revTPSS run on Al4P2AsSb(11-20) slab in #160, 10.1-Å-thick slab finished: ionization potential = 5.02 eV
PBEsol run on AgGaO2(110) slab in #122, 7.2-Å-thick slab finished: ionization potential = 6.13 eV
PBE+D3(BJ) run on Te2Se in #5 finished: mass per unit volume = 6.398 g/cm3
RPBE run on h-MgO(10-10) slab in #194, 18.1-Å-thick slab finished: calculated E_gap = 3.16 eV [experiment: bulk MgO (Fm-3m): band gap 7.83 eV]
PBE run on SrMgScCd, (110)-oriented film, roughly 8 angstroms thick finished: E_vac − EF = 3.12 eV
PW91 run on HfN in #194 (remark: doubtful: it includes the strain energy of another functional's geometry) finished: formation energy = -1.92 eV/atom [experiment: HfN (B1, Fm-3m): formation enthalpy -88.2 kcal/mol (298 K)]
PBE+U run on half-Heusler ScNiSb, neutral interstitial Sc (Sc(i)), 24 atoms per supercell (remark: doubtful: the moment doesn't fit the electron count, so bands are partly filled on this k-mesh) finished: calculated HOMO-LUMO energy gap ΔEHL = 0.000 eV
LAK run on GeSb2Se2Te2, 2D sheet (remark: doubtful) finished: ionization potential = 6.05 eV
r2SCAN run on HfSnGeSiO8 in #2 (remark: doubtful: it includes the strain energy of another functional's geometry) finished: E_mix (ref. Sn2GeSiO8 and Hf2GeSiO8, both C2/m) = 8.638 meV per atom
PET-OMat-S (machine-learned potential) run on FeSe in P4/nmm, sheet, 1 layer (remark: doubtful: it includes the strain energy of another functional's geometry) finished: formation energy = -0.28 eV/atom
PBEsol+D3(BJ) run on InGaN2(010) slab in #26, 17.7-Å-thick slab finished: ionization potential = 5.21 eV
HSE06 run on Mo2SeS3, 2D sheet finished: electron affinity (EA) = 3.87 eV
LDA run on InAlAsSb(11-20) slab in #160, 6.4-Å-thick slab finished: electron affinity (EA) = 5.02 eV
PET-OMAD-S (machine-learned potential) run on Na3PSe4 in #114 finished: bulk elastic modulus = 23 GPa
revPBE run on ScSbO4 in I-4, F substituting for O, 6.25% F finished: M_tot per cell = 1 μ_B, largest atomic spin magnetic moment = 0.308 μ_B
HSE06 run on RuS2 in #58, Mn replacing Ru (Mn(Ru)), 1 out of 8 finished: calculated widest gap in the density of states around EF = 1.522 eV, calculated HOMO-LUMO energy gap ΔEHL = 1.522 eV, M_tot per cell = 1 μ_B, largest atomic spin magnetic moment = 1.149 μ_B [experiment: undoped RuS2 (Pa-3): band gap 1.3 eV]
LDA run on PtTe2 in P-3m1, (11-20) surface, 8.1 Å film finished: N(E) within ~0.2 eV of EF = 0.596 states/eV per atom
PBE run on C2GeSi5 in Cm, (010) surface, 7.1 Å film finished: calculated E_gap = 0.00 eV
HSEsol run on HfTiZr2O8 in #42, F replacing O (F(O)) (4-fold site), 1 out of 16 finished: calculated widest gap in the density of states around EF = 2.921 eV, calculated HOMO-LUMO energy gap ΔEHL = 2.011 eV, M_tot per cell = 1 μ_B, largest atomic spin magnetic moment = 0.875 μ_B
LDA run on ZrTiTe4 in #10, 2D sheet, N = 2 layers finished: E_vac − EF = 5.14 eV
PBEsol run on Ti3CN2 in #12, neutral vacancy on the C sublattice (V(C)), 30-atom host supercell, chemical potentials taken from the elemental phases finished: defect formation enthalpy ΔHf = 0.81 eV
optB86b-vdW run on SnSiGe2 in #160 (remark: doubtful) finished: N(E) within ~0.2 eV of EF = 0.056 states/eV per atom
PBEsol run on In2GaSb2Bi(010) slab in #44, 9.2-Å-thick slab finished: ionization potential = 4.32 eV
r²SCAN+D3(BJ) run on MoTe4Br in #2, 2D sheet, N = 2 layers finished: ionization potential = 5.13 eV